the product complex of the gas-phase abstraction Ni(tmeda)Cl2 + SiH3 → Ni(tmeda)Cl + SiH3Cl (doublet; tmeda: tetramethylethylenediamine) was studied in ωB97X-V, where its net Hirshfeld charge on the first reactant moiety equals -0.10 e and its net spin population on the first reactant fragment equals 0.97.

the reactant complex of the gas-phase reaction MoCl5 + cyclo[NHSiH2NHSiH2] → Mo(cyclo[NSiH2NHSiH2])Cl4 + HCl (doublet; second reactant: a molecular model of a silazane ring of two Si; surface modeled: silicon nitride) was studied in ωB97X-D3(BJ), where its net Hirshfeld charge on the first reactant moiety equals -0.10 e and its net spin population on the first reactant fragment equals 0.99.

Within ωB97X-D3(BJ), an intermediate of the gas-phase oxidative addition Ru(PhEt) + H2 → RuH2(PhEt) (triplet, with both the old and the new bonds; PhEt: ethylbenzene) is found to have a net Hirshfeld charge on the first reactant moiety of 0.03 e and a net spin population on the first reactant fragment of 1.90.

Within ωB97X-D3(BJ), the reactant complex of the gas-phase oxidative addition MoCp(CO)(NO) + NH3 → MoH(NH2)Cp(CO)(NO) (singlet) is found to have a net Hirshfeld charge on the first reactant moiety of -0.24 e.

the reactant complex of the gas-phase reaction Si(OCH3)3(CH2CH2CH3) + cyclo[NHSiH2NHSiH2] → Si(OCH3)2(CH2CH2CH3)(cyclo[NSiH2NHSiH2]) + CH3OH (singlet; second reactant: a molecular model of a silazane ring of two Si; surface modeled: silicon nitride) was studied in ωB97X-D3(BJ), where its net Hirshfeld charge on the first reactant moiety equals 0.10 e.

Within ωB97X-D3(BJ), the prereaction complex for gas-phase formation of RhH(NH₂)Cl₃ from RhCl₃ and NH₃ by oxidative addition (OA) (in the singlet electronic state) is found to have a net Hirshfeld charge on the first reactant moiety of -0.36 e.

the reactant complex of the gas-phase reaction WCl5 + cyclo[NHSiH2NHSiH2] → W(NHSiH2NHSiH2Cl)Cl4 (doublet; second reactant: a molecular model of a silazane ring of two Si; surface modeled: silicon nitride) was studied in ωB97X-D3(BJ), where its net Hirshfeld charge on the first reactant moiety equals -0.15 e and its net spin population on the first reactant fragment equals 0.98.

Within ωB97X-D3(BJ), the reactant complex of the gas-phase oxidative addition MoCp(CO)(NO) + CH3CH2I → Mo(C2H5)CpI(CO)(NO) (singlet) is found to have a net Hirshfeld charge on the first reactant moiety of -0.21 e.

Within ωB97X-D3(BJ), the reactant complex of the gas-phase oxidative addition Ru(C6H6) + HI → RuH(C6H6)I (triplet) is found to have a net Hirshfeld charge on the first reactant moiety of -0.11 e and a net spin population on the first reactant fragment of 1.88.